Simulation summary

a (103)-oriented stannite-type HgCu₂SiTe₄ surface was studied in r2SCAN+rVV10, where its surface energy γ equals 0.5 J m-2.

a (101)-oriented W₇Ti surface [P4/mmm] was studied in r2SCAN, where its surface energy γ equals 3.7 J m-2.

a (110)-oriented fcc cobalt metal surface was studied in r2SCAN, where its surface energy γ equals 2.8 J m-2. When Co (Fm-3m) is measured, the mean surface energy is 2.282 J/m² (high temperature, near melting point).

The (0001) surface of Y5Ge3 [P63/mcm] was studied in r2SCAN, where its surface energy γ equals 1.2 J m-2.

a (111)-oriented chalcopyrite SnBeAs₂ surface was studied in r2SCAN+rVV10 (remark: may be polar), where its surface energy γ equals 1.1 J m-2.

a (101)-oriented Cd₂AsBr surface [I-42d] was studied in r2SCAN+rVV10, where its surface energy γ equals 0.4 J m-2.

Within r2SCAN, a (211)-oriented MgEr₂Si₂ surface [P4/mbm] is found to have a surface energy γ of 1.4 J m-2.

The (0001) surface of La2MgNi16 [R3m] was studied in r2SCAN, where its surface energy γ equals 1.8 J m-2.

a (001)-oriented Ti₈N₅ surface [P-4m2] was studied in r2SCAN, where its surface energy γ equals 1.8 J m-2.

Within r2SCAN, a (012)-oriented ZnBaS₂ surface [Pnma] is found to have a surface energy γ of 0.5 J m-2.

a (211)-oriented L12 yttrium trialuminide surface was studied in r2SCAN, where its surface energy γ equals 1.1 J m-2.

Within r2SCAN, a (101)-oriented tetragonal calcium wolframate surface is found to have a surface energy γ of 0.7 J m-2.

Within r2SCAN, the (104) surface of Mn3FeCo4 [P4/mmm] is found to have a surface energy γ of 2.5 J m-2.

Within r2SCAN, a (110)-oriented AlCoMn surface [I4mm] is found to have a surface energy γ of 1.9 J m-2.

Within r2SCAN, the (001) surface of PbBi2Nb2O9 [I4/mmm] (remark: perhaps lowered by a distortion) is found to have a surface energy γ of 0.8 J m-2.

The (102) surface of WFeB [Pnma] was studied in r2SCAN, where its surface energy γ equals 3.2 J m-2.

a (11-23)-oriented Ga₄HgSb₄Te surface [R3m] was studied in r2SCAN+rVV10, where its surface energy γ equals 0.6 J m-2.

The (331) surface plane of Bi₂Ti₂O₇ (bismuth pyrotitanate) [Fd-3m] was studied in r2SCAN (remark: perhaps lowered by a distortion), where its surface energy γ equals 0.8 J m-2.

Within r2SCAN, a (001)-oriented Cr₂TbSi₂C surface [P4/mmm] is found to have a surface energy γ of 1.8 J m-2.

The (201) surface of UNiAs2 [P4/nmm] was studied in r2SCAN (remark: perhaps lowered by a distortion), where its surface energy γ equals 1.2 J m-2.

Within r2SCAN, a (011)-oriented In₂CdCu₂Se₅ surface [C222₁] is found to have a surface energy γ of 0.4 J m-2.

Within r2SCAN, the (110) surface of YCoSi2 [Cmcm] (no spin) is found to have a surface energy γ of 1.6 J m-2.

Within r2SCAN, a (11-1)-oriented Ga₂Mg₃Se₆ surface [C2] is found to have a surface energy γ of 0.5 J m-2.

Within r2SCAN+rVV10, a (103)-oriented chalcopyrite cadmium silicon diarsenide surface is found to have a surface energy γ of 0.9 J m-2.